DFT results

formula	case	method	remark	isotropic ⁶⁷Zn hyperfine coupling constant [MHz]	⁶⁷Zn hyperfine principal value (smallest in magnitude) [MHz]	intermediate-magnitude principal component of the zinc-67 hyperfine interaction [MHz]	principal value of A(⁶⁷Zn) with the largest magnitude [MHz]
amorphous InGaZnO4 with a low mass density of 4.75 g cm⁻³	Zn atom (neighbours O at 1.89, 1.94, 1.96 and 2.07 Å; nearest metal In at 3.05 Å; 4.71 Å from the defect) at an O vacancy (charge +1; the missing O was bonded to 2 In and 1 Ga; nearest metals Ga at 1.8 Å, In at 2.1 Å, Zn at 3.3 Å, In at 3.5 Å and In at 3.7 Å)	HSE06 on r2SCAN geometries	not checked against measurements; a learned potential made the glass; the isotropic part lacks core polarization; this form is never the stable one in HSE06	10.6	9.9	10.0	11.9